First-principles data

With r2SCAN meta-GGA, we obtain for LuNiGe2 (Cmcm) a magnitude of e²qQ/h at the Ni site of 5.67 MHz and a highest-frequency Ni NQR line of 3.02 MHz.
With r2SCAN+rVV10, we obtain for monoclinic ordered Cs0.5Rb0.5InCl2 (P2/m, No. 10) a magnitude of e²qQ/h at the Rb site of 3.76 MHz and a highest-frequency Rb NQR line of 2.03 MHz.
With r2SCAN meta-GGA, we obtain for monoclinic potassium lithium cadmium oxide KLiCdO2 (C2/m, No. 12) a magnitude of e²qQ/h at the Li site of 0.098 MHz, a highest-frequency Li NQR line of 0.052 MHz, an electric field gradient Vzz at Cd of 16.3 ×10²¹ V/m² and a quadrupole asymmetry parameter for cadmium of 0.26.
Calculations on monoclinic H2ICl2 (C2/c, No. 15) with r2SCAN+rVV10 yield a magnitude of e²qQ/h at the I site of 1895 MHz, a highest-frequency I NQR line of 555 MHz, an electric field gradient Vzz at Cl of 28.6 ×10²¹ V/m², a quadrupole asymmetry parameter for chlorine of 0.16, a magnitude of e²qQ/h at the Cl site of 56.5 MHz and a highest-frequency Cl NQR line of 28.4 MHz.
Calculations on La2Rh4SbAs3 (P-4m2) with r2SCAN meta-GGA yield a magnitude of e²qQ/h at the Sb site of 228 MHz and a highest-frequency Sb NQR line of 68.5 MHz.
Calculations on orthorhombic lanthanum nickel palladium germanide La3Ni2Pd2Ge4 (Immm, No. 71) with r2SCAN meta-GGA yield a magnitude of e²qQ/h at the Pd site of 283 MHz and a highest-frequency Pd NQR line of 84.1 MHz.
Calculations on trigonal potassium manganese osmium oxide KMnOsO6 (P312, No. 149) with r2SCAN meta-GGA yield a magnitude of e²qQ/h at the Mn site of 4.06 MHz, a highest-frequency Mn NQR line of 1.08 MHz, an electric field gradient Vzz at O of -4.40 ×10²¹ V/m², a quadrupole asymmetry parameter for oxygen of 0.82, a magnitude of e²qQ/h at the O site of 2.72 MHz and a highest-frequency O NQR line of 0.741 MHz.
With r2SCAN meta-GGA, we obtain for tetragonal titanium molybdenum nitride Ti4MoN4 (I4/m, No. 87) a magnitude of e²qQ/h at the Mo site of 0.909 MHz, a highest-frequency Mo NQR line of 0.273 MHz, an electric field gradient Vzz at N of 0.29 ×10²¹ V/m², a quadrupole asymmetry parameter for nitrogen of 0.78, a magnitude of e²qQ/h at the N site of 0.143 MHz and a highest-frequency N NQR line of 0.135 MHz.
Calculations on Rb3KZn2F9 (P-3m1) with r2SCAN meta-GGA yield a magnitude of e²qQ/h at the Zn site of 3.28 MHz and a highest-frequency Zn NQR line of 0.985 MHz.
Calculations on trigonal BaSbTeO6 (P312, No. 149) with r2SCAN meta-GGA yield a magnitude of e²qQ/h at the O site of 5.89 MHz and a highest-frequency O NQR line of 1.63 MHz.
Calculations on tetragonal samarium vanadate (I41/amd, No. 141) with r2SCAN meta-GGA yield a magnitude of e²qQ/h at the O site of 1.21 MHz and a highest-frequency O NQR line of 0.340 MHz.
With r2SCAN meta-GGA, we obtain for orthorhombic barium strontium copper silicide BaSrCuSi3 (Fmmm, No. 69) a magnitude of e²qQ/h at the Sr site of 18.2 MHz, a highest-frequency Sr NQR line of 3.03 MHz, an electric field gradient Vzz at Cu of 6.60 ×10²¹ V/m², a quadrupole asymmetry parameter for copper of 0.03, a magnitude of e²qQ/h at the Cu site of 35.1 MHz and a highest-frequency Cu NQR line of 17.6 MHz.
Calculations on hexagonal lanthanum manganese aluminum germanide La3MnAl3Ge2 (P-62m, No. 189) with r2SCAN meta-GGA yield a magnitude of e²qQ/h at the Mn site of 28.4 MHz, a highest-frequency Mn NQR line of 8.53 MHz, an electric field gradient Vzz at Al of -1.95 ×10²¹ V/m², a quadrupole asymmetry parameter for aluminum of 0.01, a magnitude of e²qQ/h at the Al site of 6.92 MHz and a highest-frequency Al NQR line of 2.08 MHz.
With r2SCAN meta-GGA, we obtain for tetragonal Ni2BaAs2 (I4/mmm, No. 139) a magnitude of e²qQ/h at the Ni site of 3.57 MHz, a highest-frequency Ni NQR line of 1.78 MHz, an electric field gradient Vzz at As of 3.78 ×10²¹ V/m², a quadrupole asymmetry parameter for arsenic of 0.00, a magnitude of e²qQ/h at the As site of 28.4 MHz and a highest-frequency As NQR line of 14.2 MHz.
Calculations on orthorhombic nickel cobalt palladium sulfide NiCoPdS4 (Imma, No. 74) with r2SCAN meta-GGA yield a magnitude of e²qQ/h at the Co site of 17.8 MHz and a highest-frequency Co NQR line of 3.77 MHz.
With r2SCAN+rVV10, we obtain for monoclinic C11H13NO (P21, No. 4) a magnitude of e²qQ/h at the N site of 3.03 MHz and a highest-frequency N NQR line of 2.51 MHz.
With r2SCAN+U, we obtain for orthorhombic sodium manganese chromium fluoride NaMn2CrF8 (Cmmm, No. 65) a magnitude of e²qQ/h at the Mn site of 15.7 MHz, a highest-frequency Mn NQR line of 4.29 MHz, an electric field gradient Vzz at Cr of 2.28 ×10²¹ V/m², a quadrupole asymmetry parameter for chromium of 0.09, a magnitude of e²qQ/h at the Cr site of 8.29 MHz and a highest-frequency Cr NQR line of 4.15 MHz.
With r2SCAN meta-GGA, we obtain for monoclinic barium cerium copper sulfide BaCeCuS4 (P21/m, No. 11) a magnitude of e²qQ/h at the Cu site of 23.6 MHz and a highest-frequency Cu NQR line of 13.1 MHz.
With r2SCAN meta-GGA, we obtain for tetragonal intermetallic ZrIr4Zn2Ga (P4/mmm, No. 123) a magnitude of e²qQ/h at the Ga site of 0.552 MHz and a highest-frequency Ga NQR line of 0.276 MHz.
Calculations on tetragonal strontium calcium zinc nitride SrCa2ZnN (P4/mmm, No. 123) with r2SCAN+rVV10 yield a magnitude of e²qQ/h at the Ca site of 9.84 MHz, a highest-frequency Ca NQR line of 2.11 MHz, an electric field gradient Vzz at Zn of 1.26 ×10²¹ V/m², a quadrupole asymmetry parameter for zinc of 0.00, a magnitude of e²qQ/h at the Zn site of 3.72 MHz and a highest-frequency Zn NQR line of 1.12 MHz.
With r2SCAN meta-GGA, we obtain for monoclinic intermetallic SrCaAg (C2/m, No. 12) a magnitude of e²qQ/h at the Ca site of 0.827 MHz, a highest-frequency Ca NQR line of 0.176 MHz, an electric field gradient Vzz at Ag of -0.58 ×10²¹ V/m² and a quadrupole asymmetry parameter for silver of 0.52.
Calculations on orthorhombic intermetallic Pt2In2Ga (Immm, No. 71) with r2SCAN meta-GGA yield a magnitude of e²qQ/h at the Ga site of 73.0 MHz and a highest-frequency Ga NQR line of 38.8 MHz.
With r2SCAN+rVV10, we obtain for monoclinic C4H14CuK2N6O8 (P21/c, No. 14) a magnitude of e²qQ/h at the Cu site of 20.2 MHz and a highest-frequency Cu NQR line of 10.7 MHz.
With r2SCAN meta-GGA, we obtain for hexagonal LaB3F12 (P63/m, No. 176) a magnitude of e²qQ/h at the B site of 0.963 MHz and a highest-frequency B NQR line of 0.481 MHz.